DFT results

crystal & case & theory & remark & result \\
\hline
amorphous In-Ga-O with In:Ga = 1:5 & O atom (bonded to 1 In and 2 Ga; 3.57 Å from the defect) at an O vacancy (charge 0; the missing O was bonded to 1 In and 2 Ga; nearest metals Ga at 1.6 Å, Ga at 2.1 Å, In at 2.2 Å, Ga at 3.0 Å and Ga at 3.3 Å) & LAK on r2SCAN geometries & such values missed their lab check; a learned potential made the glass & quadrupole coupling C_Q of ¹⁷O 4.90 MHz \\
HF adsorbed on the F-precovered (16.9 nm⁻²), Si-terminated (112) surface of tetragonal MoSi2 & surface cell area 1.24 nm² & rev-vdW-DF2 & this method missed its lab check on clean surfaces; the surface itself rearranges; the layer has a lower arrangement that the search missed; may include a further rebuilding of the surface & adsorption energy (negative if bound) -0.24 eV; change in adsorption energy from the clean surface (positive if weaker) 0.02 eV \\